DFT results

| formula | symmetry | method | Poisson's ratio (Hill) | longitudinal wave velocity of the polycrystalline aggregate [km/s] | transverse elastic wave velocity in the polycrystal [km/s] | elastic-constant Debye temperature T_D [K] |
|---|---|---|---|---|---|---|
| Pd₁₀CdNi | C2/m | r2SCAN | 0.359 | 4.610 | 2.160 | 293.6 |
| ZrTiFe2H2 | C2/m | r2SCAN | 0.311 | 6.426 | 3.363 | 515.6 |